- (11-20)-oriented ordered TaGe1.5Si0.5 surface (P3112): DFT (r2SCAN) surface energy 1.7 J/m2
- AlTiO3 (R32), (0001) surface: DFT (r2SCAN) surface energy 1.4 J/m2